Calculated properties

1. amorphous SiO2 surface with an OH density of 4.1 nm⁻², reaction O-H* + SiMe(NMe2)3 → O-SiMe(NMe2)2* + HNMe2 (SiMe(NMe2)3 = tris(dimethylamino)(methyl)silane), cell footprint 1.45 nm²: ωB97M-V//r2SCAN+rVV10 (remark: r2SCAN+rVV10 missed its lab check on barriers; one patch of a glass that a learned potential made; the slab has a lower form) surface reaction barrier starting from the adsorbed state 0.65 eV, apparent activation energy relative to the separated reactants -0.56 eV, largest on-path barrier, referenced to a local minimum along the path 0.83 eV
2. Si(100)-(2×1), with one H on each dimer atom, reaction Si-H* + EtOH → Si-OEt* + H2 (EtOH = ethanol), 1.18 nm² cell: r2SCAN+rVV10 (remark: this method missed its lab check on barriers) surface reaction barrier starting from the adsorbed state 1.42 eV, apparent activation energy relative to the separated reactants 1.09 eV
3. non-crystalline Si3N4 with 4.3 surface NH2 and 4.3 surface NH per square nanometer, reaction C4H7O2* + H2 → nPrCOOH + H* at a full inhibitor layer of butanoic acid (bound by nPrCOOH + NH2* → C4H7O2* + NH3; 4.3 per nm²), cell footprint 1.16 nm²: ωB97M-V//r2SCAN+rVV10 (remark: r2SCAN+rVV10 missed its lab check on layers' densities and losses; its edge-sharing tetrahedra may be unusually reactive; one patch of a glass that a learned potential made; the slab has a lower form) surface reaction barrier starting from the adsorbed state 2.14 eV, apparent activation energy relative to the separated reactants 2.04 eV, energy of the adsorbed products relative to the separated reactants 0.51 eV, overall reaction energy, separated reactants to separated products 1.34 eV, gaseous product desorption energy 0.83 eV
4. Si0.5Ge0.5(100), with OH on each dimer's Si and H on its Ge, on alternate sides of the row, reaction OH* + aniline → NHPh* + H2O, cell footprint 1.22 nm²: ωB97M-V//r2SCAN+rVV10 (remark: r2SCAN+rVV10 missed its lab check on barriers; one random arrangement of the alloy) surface reaction barrier starting from the adsorbed state 1.55 eV, apparent activation energy relative to the separated reactants 0.76 eV
5. fluorinated m-HfO2(-111) with 18.3 F/nm², ligand transfer F* + AlCl3 → Cl* + AlFCl2, which hands Cl to a top Hf atom (originally bonded to 5 F and 3 O), simulation cell with a 1.31 nm² cross-section parallel to the surface: RPBE//r2SCAN+rVV10 (remark: r2SCAN+rVV10 missed its lab check on barriers; no saddle was found; other bonds change too; the starting site has a lower form; the surface is metastable, as it has a lower form) E(TS) − E(adsorbed state) 0.34 eV
6. α-Al2O3(0001) with no adsorbates, reaction MoCl5 → MoCl4* + Cl* (dissociative adsorption), cell cross-section 1.37 nm² parallel to the surface: r2SCAN+rVV10 (remark: this method missed its lab check on barriers; a lower path may exist; the saddle covers only part of the step) energy barrier measured from the start of the path 0.17 eV, TS energy vs. separated reactants -2.89 eV